C vacancy with added 3 H near the interface of SiO2 on the polar faces of 4H-SiC, 3.8 Å into the 4H-SiC from interface 1, the Si face, (0001), of 4H-SiC against SiO2 by r²SCAN (remark: one site in one model; not checked against measurements) -> binding energy (positive if bound) relative to 3 free H atoms (charge +2 before and after) 5.29 eV, binding energy (positive if bound) relative to 3 free H atoms (charge +1 before and after) 7.77 eV, binding energy (positive if bound) relative to 3 free H atoms (charge 0 before and after) 7.50 eV, binding energy (positive if bound) relative to 3 free H atoms (charge -1 before and after) 7.45 eV, binding energy (positive if bound) relative to 3 free H atoms (Fermi level at the VBM of 4H-SiC) 6.80 eV, binding energy (positive if bound) relative to 3 free H atoms (Fermi level at mid-gap of 4H-SiC) 7.77 eV